First-principles data

The reaction AlBr3* → Al vacancy + AlBr3(g) at a top Al atom (originally bonded to 5 F) on amorphous form of AlF3 (surface area of 1.39 nm² per cell) was studied in HSE06-D3(BJ)//r²SCAN+rVV10 (remark: not checked against measurements; a state may be metastable; one site of one small amorphous model), where its ΔE_des of the etch product equals 2.83 eV. The reaction AlCl3(py)2* + 3 H* (on O) → Al vacancy holding 3 H + AlCl3(py)2(g) (py = pyridine) at a top Al atom (originally bonded to 3 O) on bare amorphous Al2O3 (1.11 nm² cell) was studied in RPBE//r²SCAN+rVV10 (remark: not checked against measurements; a state may be metastable; crowded by its periodic images; one patch of a glass that a learned potential made), where its ΔE_des of the etch product equals 0.12 eV. The reaction Hf(HCOO)* + 3 Cl* → Hf vacancy + HfCl3(HCOO)(g) at a top Hf atom (originally bonded to 4 O and 3 Cl) on chlorinated (-111) facet of m-HfO2 carrying 9.2 Cl per square nanometre (surface area of 1.31 nm² per cell) was studied in RPBE//r²SCAN+rVV10 (remark: not checked against measurements; a state may be metastable; includes the strain of a crowded layer; may include a rearrangement of the surface), where its ΔE_des of the etch product equals -0.07 eV. The reaction GaCl3(PMe3)* + 3 H* (on O) → Ga vacancy holding 3 H + GaCl3(PMe3)(g) at a top Ga atom (originally bonded to 3 O) on bare (010) surface of β-Ga2O3 (surface area of 1.37 nm² per cell) was studied in RPBE//r²SCAN+rVV10 (remark: not checked against measurements; a state may be metastable; the surface is metastable, as it has a lower form), where its ΔE_des of the etch product equals 0.85 eV.